First-principles data

Within GGA-PBEsol, Mg2AsCl (space group P4/mmm) is found to have an incompressibility of 56 GPa.